Simulation summary

We ran LAK + defect scattering theory on the vacancy-C pair (V$_\text{Al}$–C$_\text{i}$) in scandium trialuminide (Al$_{3}$Sc) (Pm$\bar{3}$m, No. 221) (remark: not checked against measurements) and found that its specific residual resistivity (dilute limit) is 18.2 μΩ cm per at.%.
We ran RPBE + defect scattering theory on the vacancy-O pair (V$_\text{Al}$–O$_\text{i}$) in tantalum trialuminide (Al$_{3}$Ta) (I4/mmm, No. 139) (D0_22 phase, vacant Al 4d site) (remark: not checked against measurements; only the initial slope, as a whole at.% may add far less; spin-orbit coupling would change it) and found that its Δρ$_{0}$,avg/c in the dilute limit is 64.8 μΩ cm per at.%.
When Cl at a vacancy of Si near Si on Ni's site in nickel disilicide (NiSi$_{2}$) (Fm$\bar{3}$m, No. 225) is calculated with r2SCAN + defect scattering theory (remark: not checked against measurements; the real crystal may never be dilute in its defects), the specific residual resistivity (dilute limit) is 37.8 μΩ cm per at.%.
We ran RPBE + defect scattering theory on the vacancy-H pair (V$_\text{Ta}$–H$_\text{i}$) in tantalum disilicide (TaSi$_{2}$) (P6$_{2}$22, No. 180) (remark: not checked against measurements) and found that its Δρ$_{0}$,avg/c in the dilute limit is 64.0 μΩ cm per at.%.
We ran r2SCAN + defect scattering theory on N at a vacancy of Ru near Ru on Al's site in Ru$_{2}$Al$_{3}$ (I4/mmm, No. 139) (replacing one 2a Al atom) (remark: not checked against measurements) and found that its Δρ$_{0}$,avg/c in the dilute limit is 95.7 μΩ cm per at.%, its residual resistivity increase per at.% of defects along [100], dilute limit is 65.4 μΩ cm per at.% and its residual resistivity increase per at.% of defects along [001], dilute limit is 156 μΩ cm per at.%.
When a single additional Cl atom in palladium monosilicide (PdSi) (Pnma, No. 62) (occupying a Si site after displacing its Si atom) is calculated with LAK + defect scattering theory (remark: not checked against measurements; less reliable, as a host atom has left its site), the Δρ$_{0}$,avg/c in the dilute limit is 51.9 μΩ cm per at.%.
We ran RPBE + defect scattering theory on the vacancy-C pair (V$_\text{Li}$–C$_\text{i}$) in lithium aluminide (LiAl) (Fd$\bar{3}$m, No. 227) (in a hole beside the vacant site) (remark: not checked against measurements; may depend on the cell's size) and found that its specific residual resistivity (dilute limit) is 116 μΩ cm per at.%.
We ran LAK + defect scattering theory on interstitial O next to a vacancy of Si in YSi (Cmcm) (remark: not checked against measurements) and found that its Δρ$_{0}$,avg/c in the dilute limit is 83.7 μΩ cm per at.%.
When the vacancy-O pair (V$_\text{Lu}$–O$_\text{i}$) in Al$_{2}$Lu (Fd$\bar{3}$m, No. 227) is calculated with LAK + defect scattering theory (remark: not checked against measurements), the specific residual resistivity (dilute limit) is 39.9 μΩ cm per at.%.
When interstitial N next to a vacancy of Sc in Al2Sc (Fd-3m) is calculated with LAK + defect scattering theory (remark: not checked against measurements; only metastable, as the same atoms are lower as a pair), the specific residual resistivity (dilute limit) is 44.2 μΩ cm per at.%.
When the vacancy-O pair (V$_\text{Al}$–O$_\text{i}$) in titanium trialuminide (Al$_{3}$Ti) (I4/mmm, No. 139) (vacancy on the 2b Al site, in a hole beside the vacant site, D022 structure) is calculated with r2SCAN + defect scattering theory (remark: not checked against measurements), the Δρ$_{0}$,avg/c in the dilute limit is 20.2 μΩ cm per at.%, the residual resistivity increase per at.% of defects along [100], dilute limit is 16.3 μΩ cm per at.% and the residual resistivity increase per at.% of defects along [001], dilute limit is 28.0 μΩ cm per at.%.
We ran RPBE + defect scattering theory on the vacancy-O pair (V$_\text{Si}$–O$_\text{i}$) in osmium monosilicide (OsSi) (Pm$\bar{3}$m, No. 221) (remark: not checked against measurements; spin-orbit coupling would change it) and found that its specific residual resistivity (dilute limit) is 43.3 μΩ cm per at.%.
When the vacancy-N pair (V$_\text{Zr}$–N$_\text{i}$) in Zr$_{4}$Al$_{3}$ (P6/mmm, No. 191) (vacant Zr site, Wyckoff position 2d) is calculated with PBEsol + defect scattering theory (remark: not checked against measurements; probably only metastable against splitting into two defects), the Δρ$_{0}$,avg/c in the dilute limit is 56.9 μΩ cm per at.%.
When F at an interstitial site (F$_\text{i}$) in Ni$_{2}$Al$_{3}$ (P$\bar{3}$m1, No. 164) (with one Ni atom displaced off-site) is calculated with LAK + defect scattering theory (remark: not checked against measurements; less reliable, as a host atom has left its site), the Δρ$_{0}$,avg/c in the dilute limit is 28.6 μΩ cm per at.%.
When Cl at a vacancy of Cu near Cu on Al's site in CuAl (C2/m, No. 12) (in place of one Al atom on the 2d site, with β = 125°) is calculated with PBEsol + defect scattering theory (remark: not checked against measurements), the Δρ$_{0}$,avg/c in the dilute limit is 26.6 μΩ cm per at.%.
When the vacancy-O pair (V$_\text{Zr}$–O$_\text{i}$) in zirconium trialuminide (Al$_{3}$Zr) (Pm$\bar{3}$m, No. 221) is calculated with RPBE + defect scattering theory (remark: not checked against measurements), the specific residual resistivity (dilute limit) is 17.8 μΩ cm per at.%.
We ran PBEsol + defect scattering theory on the vacancy-O pair (V$_\text{La}$–O$_\text{i}$) in Al$_{2}$La (Fd$\bar{3}$m, No. 227) (remark: not checked against measurements) and found that its specific residual resistivity (dilute limit) is 43.1 μΩ cm per at.%.
When interstitial N next to a vacancy of Zr in ZrSi2 (Cmcm) is calculated with LAK + defect scattering theory (remark: not checked against measurements), the Δρ$_{0}$,avg/c in the dilute limit is 81.8 μΩ cm per at.%.
We ran r2SCAN + defect scattering theory on the vacancy-N pair (V$_\text{Y}$–N$_\text{i}$) in Al$_{2}$Y (Fd$\bar{3}$m, No. 227) (remark: not checked against measurements) and found that its specific residual resistivity (dilute limit) is 61.8 μΩ cm per at.%.